Simulation summary

[transition-state theory on optB88-vdW//r2SCAN+rVV10 (no better than guessing on published processes)] bare (001) face of TiSi2 in the C54 structure versus a-SiO2 with an areal OH density of 4.1 nm⁻², initial uptake of tricarbonyl(trimethylenemethane)ruthenium after the inhibitor (dimethylamino)trimethylsilane (100 Pa; a layer with a one-molecule gap in each cell wherever it stays), precursor at 10 Pa (remark: r2SCAN+rVV10 missed its lab check on sticking probabilities; first steps on ideal surfaces, not a film's selectivity; one patch of a glass that a learned potential made; the reference surface relaxed to a lower form; the slab has a lower form; this approach missed its lab check on selectivity; uptake on SiO2 is rough; uptake on TiSi2(001) is rough): orders of magnitude in uptake-rate ratio, TiSi2(001) over SiO2, at 150 °C = 15.8